When a neutral sulfur vacancy defect (next to 1 Ag, 2 In and 1 Mg) in InAgMg2S4 in Cm, monoclinic (32-atom simulation cell, with respect to the elemental phases) is calculated with r²SCAN, the formation energy is 2.79 eV.

When a neutral phosphorus vacancy defect in PdMnP in P4/nmm, tetragonal (24-atom simulation cell, with respect to the elemental phases) is calculated with HSE (remark: doubtful: it includes the strain energy of another functional's geometry), the formation energy is 1.06 eV.

We ran r²SCAN on a neutral iridium vacancy defect (4-fold site) in Ir3Mo2B5 in Imm2, orthorhombic (50-atom simulation cell, with respect to the elemental phases) and found that its formation energy is 3.40 eV.

When a neutral Ag vacancy (site 3 of 4) in Ag2Al in Cm (36-atom cell, Al-rich) is calculated with MACE-MPA-0 (machine-learned potential), the formation energy is 0.54 eV.

When a neutral aluminum antisite on the arsenic site (site 5 of 6) in Al7PAs6 in R3m, rhombohedral (42-atom simulation cell, with respect to the elemental phases) is calculated with DFT-LDA (remark: doubtful: it includes the strain energy of another functional's geometry), the formation energy is 3.70 eV.

When a neutral Rh vacancy (5-fold site) in Ca2Rh3AlSi4 in P-4m2 (30-atom cell, from the pure elements) is calculated with HSE (remark: doubtful: it includes the strain energy of another functional's geometry), the formation energy is 2.40 eV.

We ran HSE on a neutral manganese vacancy defect in kieserite-type H2MnSeO5 (36-atom simulation cell, with respect to the elemental phases) (remark: not the ground state; doubtful: it includes the strain energy of another functional's geometry) and found that its formation energy is 6.16 eV.

We ran GGA-PBEsol on a neutral vanadium vacancy defect in Ir7V in Fm-3m, cubic (32-site supercell, μ_Ir at the Ir-rich limit) (remark: doubtful) and found that its formation energy is 1.35 eV.

When a neutral nitrogen vacancy defect (site 1 of 5) in Ga2In3Sc3N8 in C2/m, monoclinic (48-atom simulation cell, with respect to the elemental phases) is calculated with GGA-PBEsol, the formation energy is 2.27 eV.

When a neutral nitrogen antisite on the aluminum site in AlHf2N MAX phase (32-atom simulation cell, with respect to the elemental phases) is calculated with HSE (remark: doubtful: it includes the strain energy of another functional's geometry), the formation energy is 1.67 eV.

We ran vdW-DF2 on a neutral indium vacancy defect in InCu7 in Fm-3m, cubic (32-site supercell, μ_In at the In-rich limit) (remark: doubtful) and found that its formation energy is 0.15 eV.

We ran HSE on a neutral aluminum antisite on the manganese site in AlFe2Mn in F-43m, cubic (32-atom simulation cell, with respect to the elemental phases) (remark: doubtful: it includes the strain energy of another functional's geometry) and found that its formation energy is -0.40 eV.

We ran r²SCAN on a neutral aluminum antisite on the gold site (next to 4 Al and 8 Pd) in AlAu3Pd4 in I4/mmm, tetragonal (32-atom simulation cell, with respect to the elemental phases) and found that its formation energy is -2.22 eV.

When a neutral tin antisite on the scandium site in Sn2Al3CoSc3 in P31m, trigonal (27-atom simulation cell, with respect to the elemental phases) is calculated with GGA-PBEsol, the formation energy is 2.37 eV.

When a neutral As vacancy (site 2 of 5) in In8P3As5 in P3m1 (48-atom cell, from the pure elements) is calculated with HSE (remark: doubtful: it includes the strain energy of another functional's geometry), the formation energy is 3.01 eV.

We ran optB86b-vdW on a neutral indium vacancy defect (next to 1 Ga, 1 S and 2 Se) in GaIn3Se2S2 in Cm, monoclinic (24-atom simulation cell, with respect to the elemental phases) (remark: doubtful: it includes the strain energy of another functional's geometry) and found that its formation energy is 2.86 eV.

We ran GGA-PBEsol on a neutral As-on-Ga antisite (site 4 of 4) in InGa4P4As in R3m (30-atom cell, from the pure elements) and found that its formation energy is 2.23 eV.

We ran r²SCAN+rVV10 on a neutral Ge interstitial in CaMgGe in P4/nmm (48-atom cell, from the pure elements) and found that its formation energy is 1.65 eV.

We ran GGA-PBEsol on a neutral zirconium vacancy defect (site 1 of 2) in zirconium oxide in C2/m, monoclinic (36-site supercell, μ_O at the O-rich limit) (remark: doubtful: two programs disagree under PBEsol) and found that its formation energy is 7.68 eV.

We ran r²SCAN on a neutral H interstitial in FeNiAs in P31m (27-atom cell, from the pure elements) (remark: not the ground state) and found that its formation energy is 0.72 eV.

We ran GGA-PBEsol on a neutral antimony vacancy defect (site 3 of 7) in Ga4In4PSb7 in Pm, monoclinic (32-atom simulation cell, with respect to the elemental phases) and found that its formation energy is 1.89 eV.

When a neutral calcium vacancy defect (site 1 of 2) in ZrHf2Ca3As6 in C2/m, monoclinic (36-atom simulation cell, with respect to the elemental phases) is calculated with r²SCAN, the formation energy is 4.40 eV.

We ran r²SCAN on a neutral W vacancy (next to 3 S and 3 Te) in WMoSTe3 in P3m1 (48-atom cell, from the pure elements) (remark: doubtful: it includes the strain energy of another functional's geometry) and found that its formation energy is 3.01 eV.

When a neutral Cr-on-W antisite in CrTiWN3 in P3m1 (24-atom cell, from the pure elements) is calculated with PET-OMat-S (machine-learned potential), the formation energy is -0.16 eV.

We ran PET-OMAD-S (machine-learned potential) on a neutral Bi-on-Ge antisite in Y4GeBi2Te in P2/m (32-atom cell, from the pure elements) and found that its formation energy is -0.20 eV.

We ran MACE-MPA-0+D3(BJ) (machine-learned potential) on a neutral O vacancy (site 1 of 3) in AgGaSe2O8 in C2/m (48-atom cell, from the pure elements) and found that its formation energy is 0.89 eV.

When a neutral fluorine vacancy defect (site 1 of 2) in AgPdRb2F6 in I4/mmm, tetragonal (30-atom simulation cell, with respect to the elemental phases) is calculated with PET-MAD-S 1.6 (machine-learned potential), the formation energy is 3.06 eV.

We ran optB88-vdW on a neutral sulfur vacancy defect (site 5 of 7) in W2Ta2S7Te in P3m1, trigonal (36-atom simulation cell, with respect to the elemental phases) (remark: doubtful: it includes the strain energy of another functional's geometry) and found that its formation energy is 3.23 eV.

We ran vdW-DF2 on a neutral nickel vacancy defect (4-fold site) in Ni3Pt2B2 in C2/m, monoclinic (35-atom simulation cell, with respect to the elemental phases) (remark: doubtful: it includes the strain energy of another functional's geometry) and found that its formation energy is -0.46 eV.

We ran r²SCAN on the neutral scandium self-interstitial in Sc4GeSe3 in I4/mmm, tetragonal (32-atom simulation cell, with respect to the elemental phases) and found that its formation energy is 4.64 eV.

We ran PET-OMat-S (machine-learned potential) on a neutral carbon vacancy defect (next to 1 Hf, 4 Nb and 1 Ta) in NbTaHfC3 in P4mm, tetragonal (48-atom simulation cell, with respect to the elemental phases) and found that its formation energy is 0.38 eV.

We ran DFT-LDA on a neutral aluminum vacancy defect (site 2 of 2) in Al2AsSb in Pmc21, orthorhombic (64-atom simulation cell, with respect to the elemental phases) (remark: doubtful: it includes the strain energy of another functional's geometry) and found that its formation energy is 3.26 eV.